Within r²SCAN, Mg5STe4 (I-4m2) is found to have a calculated lowest direct band-gap energy E_dir of 2.805 eV.